We ran r2SCAN on Fr₂NaBiBr₆ in Fm3̄m, cubic and found that its E_g (r2SCAN, no SOC) is 3.48 eV. We ran r2SCAN on Pd₃V₂S₈ in Pbam, orthorhombic and found that its effective mass of holes in the c direction is 0.95 m_0, its hole eff. mass (a direction) is 1.5 m_0 and its hole mass along the b-axis is 2.2 m_0. When Cu₆GaGe in P6̄m2, hexagonal is calculated with r2SCAN, the PDOS(E_F) of copper 3d orbitals per eV per atom of Cu is 0.12, the PDOS(E_F) of gallium 4s orbitals per eV per atom of Ga is 0.081, the PDOS(E_F) of gallium 4p orbitals per eV per atom of Ga is 0.53, the PDOS(E_F) of germanium 4s orbitals per eV per atom of Ge is 0.084 and the PDOS(E_F) of germanium 4p orbitals per eV per atom of Ge is 0.45. When RhBr3 in C2/m is calculated with r2SCAN+rVV10 shifted to the HSE06 gap, the n(589 nm) nearly ⊥ ab is 2.57, the n (E ∥ b, λ = 589 nm) is 2.80 and the refractive index n at 4° from [100] (λ = 589 nm) is 2.80. When C8H2Ag5N5O9 in P-1 is calculated with HSE06, the calculated minimum direct band gap is 2.91 eV and the calculated band gap with SOC is 2.76 eV. When RhPt₃B in Immm, orthorhombic is calculated with r2SCAN, the spectral reflectance R(λ) at 450 nm is 52 %, the spectral reflectance R(λ) at 550 nm is 60 %, the spectral reflectance R(λ) at 633 nm is 66 % and the spectral reflectance R(λ) at 650 nm is 68 %. When C₂₆H₂₂N₄O₄ in P1̄, triclinic is calculated with HSE06, the calculated minimum direct band gap is 3.05 eV and the calculated band gap with SOC is 2.90 eV. We ran r2SCAN on Cu2C5NH4SCl in Pc and found that its elastic stiffness constant C11 is 40.8 GPa, its elastic stiffness constant C12 is 16.8 GPa, its elastic stiffness constant C13 is 18.4 GPa, its elastic stiffness constant C22 is 95.5 GPa, its elastic stiffness constant C23 is 19.7 GPa and its elastic stiffness constant C33 is 29.9 GPa. We ran r2SCAN on HfZr₂NiAg₂Al₃ in Amm2, orthorhombic and found that its DOS at the Fermi level is 0.42 per eV per atom. When PbCuPuS₃ in P2₁/m, monoclinic is calculated with r2SCAN, the mean net atomic charge of Pb from Bader analysis is 1.12 e, the mean net atomic charge of Cu from Bader analysis is 0.42 e, the mean net atomic charge of Pu from Bader analysis is 1.77 e and the mean net atomic charge of S from Bader analysis is -1.11 e. When Li₅GaGe₂O₈ in P2₁, monoclinic is calculated with HSE06, the calculated band gap is 5.04 eV. We ran HSE06 on Pb₂TiO(AsO₄)₂ in P2₁/c, monoclinic and found that its calculated band gap is 3.91 eV. When Mg₁₄HfSn in Amm2, orthorhombic is calculated with r2SCAN, the D(E_F) with spin-orbit interaction is 0.43 per eV per atom. We ran r2SCAN on Mg₁₄HfZn in P6̄m2, hexagonal and found that its ρλ along the worst axis is 28.4 ×10⁻¹⁶ Ω m². When Hf₂Ni₅Cu₂ in C2/m, monoclinic is calculated with r2SCAN, the real part ε_1 of the complex permittivity for 633 nm light is -7.1 and the absorptive part ε_2 of the complex permittivity for 633 nm light is 23. We ran r2SCAN on LaSc₂Zr in P4/mmm, tetragonal and found that its DOS at the Fermi level is 1.49 per eV per atom. When FePd₆Cu in P4/mmm, tetragonal is calculated with r2SCAN, the average Bader volume of Fe is 10.5 Å^3, the average Bader volume of Pd is 15.4 Å^3 and the average Bader volume of Cu is 11.4 Å^3. We ran r2SCAN on Ra₂ScReO₆ in Fm3̄m, cubic and found that its PDOS(E_F) of radium 6d orbitals per eV per atom of Ra is 0.060, its PDOS(E_F) of scandium 3d orbitals per eV per atom of Sc is 0.11, its PDOS(E_F) of rhenium 5d orbitals per eV per atom of Re is 2.29 and its PDOS(E_F) of oxygen 2p orbitals per eV per atom of O is 0.25. When KPbCeBr₆ in P3̄1c, trigonal is calculated with r2SCAN+U, the mean net atomic charge of K from Bader analysis is 0.87 e, the mean net atomic charge of Pb from Bader analysis is 1.22 e, the mean net atomic charge of Ce from Bader analysis is 2.00 e and the mean net atomic charge of Br from Bader analysis is -0.68 e. When Ti8C3N2 in C2/m is calculated with r2SCAN, the unscreened plasma frequency is 2.66 eV, the √⟨v_F²⟩ is 2.69 ×10⁵ m/s, the product of resistivity and mean free path is 20.0 ×10⁻¹⁶ Ω m², the smallest principal plasma frequency is 2.07 eV, the max. plasma freq. is 3.13 eV and the product of bulk resistivity and mean free path (ρ_0λ) along the optimal axis is 14.9 ×10⁻¹⁶ Ω m². We ran r2SCAN+rVV10 on CsRb₂PaS₄ in C2/m, monoclinic and found that its mean net atomic charge of Cs from Bader analysis is 0.77 e, its mean net atomic charge of Rb from Bader analysis is 0.81 e, its mean net atomic charge of Pa from Bader analysis is 2.35 e and its mean net atomic charge of S from Bader analysis is -1.18 e. We ran r2SCAN + SOC on YInGeS₄ in P2₁, monoclinic and found that its valence-band spin-splitting energy is 3 meV and its spin-orbit-induced spin splitting in the conduction band is 5 meV. When Rb3AcSb2Se6 in C2/m is calculated with r2SCAN+rVV10, the NN Sb–Se separation is 2.92 Å, the NN Ac–Se separation is 3.09 Å and the NN Rb–Se separation is 3.35 Å. When CsReF8 in P4/nmm is calculated with r2SCAN, the mean net atomic charge of Cs from Bader analysis is 0.97 e, the mean net atomic charge of Re from Bader analysis is 3.54 e and the mean net atomic charge of F from Bader analysis is -0.56 e. We ran r2SCAN on Sr₂Pd₂Ge in C2/c, monoclinic and found that its mean net atomic charge of Sr from Bader analysis is 1.32 e, its mean net atomic charge of Pd from Bader analysis is -1.02 e and its mean net atomic charge of Ge from Bader analysis is -0.61 e. When Ca₂Co in C2/m, monoclinic is calculated with r2SCAN+rVV10, the maximum integrated spin magnetization within an atomic sphere is 1.72 μ_B. When CeLuO₃ in Pnma, orthorhombic is calculated with r2SCAN+U, the effective mass of electrons is 11.00 m_0. When Y₂MgSnO₆ in R3, rhombohedral is calculated with r2SCAN, the elastic stiffness constant C15 is 2.2 GPa. When Ca₂Pt₂Sn₃ in C2/m, monoclinic is calculated with r2SCAN, the unscreened plasma frequency is 4.47 eV, the √⟨v_F²⟩ is 6.61 ×10⁵ m/s, the product of resistivity and mean free path is 17.2 ×10⁻¹⁶ Ω m², the smallest principal plasma frequency is 4.04 eV, the max. plasma freq. is 4.88 eV and the product of bulk resistivity and mean free path (ρ_0λ) along the optimal axis is 14.5 ×10⁻¹⁶ Ω m². When Sr2FeSnO6 in Fm-3m is calculated with r2SCAN+U, the formation energy is -2.34 eV per atom. We ran r2SCAN on Pd₁₂Te in P1̄, triclinic and found that its total spin magnetization with SOC is 2.23 μB per formula unit. When CuPd₄Se₈ in R3̄m, rhombohedral is calculated with r2SCAN, the n(Cu 3d) per atom summed over filled states is 9.6, the occupied Cu 3d band center relative to the Fermi level is -2.56 eV, the n(Pd 4d) per atom summed over filled states is 8.7, the occupied Pd 4d band center relative to the Fermi level is -4.00 eV, the n(Se 4p) per atom summed over filled states is 4.4 and the occupied Se 4p band center relative to the Fermi level is -3.42 eV.